Computed values

With DFT (r2SCAN), we obtain for TaOBr₃ (I4/mmm) a calculated Eg of 1.91 eV.

With DFT (r2SCAN), we obtain for Ti₃Rh₅B₂ (P4/mbm) a ΔHf of -0.75 eV atom⁻¹.

Calculations on SrCo2Ga3Al6 (P6/mmm) with DFT (r2SCAN) yield a cell volume per atom of 17.3 Å3/atom.

With DFT (r2SCAN), we obtain for MgTe (R-3m) a rigidity modulus of 27 GPa and a Young's modulus E of 68 GPa.

With phonons at Γ and the response to a field (r2SCAN), we obtain for Li₂Ti₂CoIrSi₂ (I-42d) (temperature: 900, bands: hse06, carriers: holes, doping: 19) a static dielectric constant used in AMSET of 32.3 and a ħω_po of 40 meV.

Calculations on Ag₂Mg₂Fe(PO₄)₃ (C2/c) with r2SCAN+U yield a magnetic moment per atom of 0.00 Bohr magnetons per atom.

With r2SCAN+U+rVV10, we obtain for NiO₂ (Pnnm) a largest atom-resolved magnetic moment of 0.77 μ_B, a μ0M of 0.00 T, a spin polarization ratio at the Fermi energy (absolute value) of 100 % and an E(lowest non-FM order) − E(FM) of 50 meV per magnetic atom.

With DFT (r2SCAN), we obtain for RbBiMo₂O₈ (P2₁/c) a highest Γ-point phonon frequency without LO–TO splitting of 976 cm⁻¹, a differential Raman cross-section per unit volume of the most intense peak between 120 and 400 cm⁻¹ of 118.5 10⁻⁹ per cm and steradian, an area of the most intense Raman band in the 120–400 cm⁻¹ range as a percentage of the full-spectrum area of 6 % and a total Raman scattering efficiency in the 120–400 cm⁻¹ range (excluding LO modes) of 821.0 10⁻⁹ per cm and steradian.

With r2SCAN+rVV10, we obtain for GeIrSe (Pbca) a bulk modulus B0 of 152 GPa.

Calculations on TlCu₃In₆SiTe₁₃ (010) (P1) with r2SCAN+rVV10 yield a surface formation energy of 0.43 J m-2.

Calculations on Ir₂WO₆ (P4₂/mnm) with r2SCAN+U yield a rigidity modulus of 82 GPa and a Young's modulus E of 223 GPa.

With HSEsol, we obtain for AgMgGaSe₃ (Cm) a calculated Eg of 1.20 eV.